Simulation summary

At the r2SCAN meta-GGA level, ScMgIr4 in F-43m, #216 shows a mean atoms-in-molecules (AIM) basin volume for Sc of 10.7 Å^3, a mean atoms-in-molecules (AIM) basin volume for Mg of 5.8 Å^3 and a mean atoms-in-molecules (AIM) basin volume for Ir of 20.6 Å^3. At the r2SCAN+rVV10 level, BaPd2Sb2 in P21/m, #11 shows a V_zz(Ba) of 1.77 ×10²¹ V/m², a quadrupole asymmetry parameter for barium of 0.15, a magnitude of the Ba quadrupole coupling constant of 10.1 MHz and a highest-frequency Ba NQR line of 5.06 MHz. According to r2SCAN+rVV10, KPbScBr6 in P-31c, #163 has a V_zz(K) of 0.11 ×10²¹ V/m², a quadrupole asymmetry parameter for potassium of 0.00, a magnitude of the K quadrupole coupling constant of 0.161 MHz, a highest-frequency K NQR line of 0.080 MHz, a V_zz(Pb) of 4.85 ×10²¹ V/m² and a quadrupole asymmetry parameter for lead of 0.00. At the HSE06 hybrid DFT level, MnAl2I6Br2 in C2/m, #12 shows a largest sphere-integrated Mn moment magnitude of 4.59 Bohr magnetons. At the r2SCAN+U level, RaCuFeF7 in C2, #5 shows a maximum local spin magnetic moment μ_spin within a sphere of 4.03 Bohr magnetons and a min E(other magnetic orders) − min E(altermagnetic orders) of -1.4 meV per magnetic atom. At the HSE06 hybrid DFT level, Cs3(BF4)F2 in Cmc21 shows a calculated minimum direct band gap of 6.75 eV and a calculated band-gap energy (incl. SOC) of 6.74 eV. At the r2SCAN+rVV10 level, RhBi3Te in P21/m, #11 shows an interband part of Im ε(ω) at a photon energy of 3 eV of 19 and an interband part of Im ε(ω) at a photon energy of 5 eV of 7.7. According to r2SCAN meta-GGA, LaRh2GaP in P4/nmm, #129 has a stiffness matrix element C11 of 188 GPa, a stiffness matrix element C12 of 125 GPa, a stiffness matrix element C13 of 124 GPa, a stiffness matrix element C33 of 209 GPa, a stiffness matrix element C44 of 68.0 GPa and a stiffness matrix element C66 of 46.5 GPa.